According to HSE12s, ordered PdGe0.4Si0.6 [P4/mmm] has a density of states N(E) averaged over approximately EF ± 0.2 eV of 0.359 states/eV per atom.
According to r²SCAN, Ni3N [P6322] has a density of states N(E) averaged over approximately EF ± 0.2 eV of 0.566 states/eV per atom.
According to WC, Cr3Si-type V3Pt (-1.5% strain applied along the [110] axis) has a density of states N(E) averaged over approximately EF ± 0.2 eV of 1.436 states/eV per atom.
At the r²SCAN level, NbRuIrCo [Pmmm] (-0.8% biaxial strain in the (001) plane) shows a density of states N(E) averaged over approximately EF ± 0.2 eV of 0.780 states/eV per atom, a ⟨vF⟩ of 4.264 10⁵ m/s, an E_strain of 2.618 meV/atom and an average in-plane stress (tensile positive) of -3.848 GPa.